Calculated properties

We ran r2SCAN + dilute-defect thermodynamics on titanium disilicide (space group Cmcm) (Ti excess of 0.2 at.%) (remark: this method missed its lab check on diffusion in compounds; a lower path may exist) and found that its Q_eff (Ti vacancy, ∥ c, 300 °C), formation plus migration is 6.87 eV, its total effective activation energy along c for diffusion by vacancy pairs (divacancies) at 300 °C, formation plus migration is 5.06 eV and its effective activation energy of Ti interstitial diffusion along the c axis at 300 °C (formation + migration) is 5.54 eV.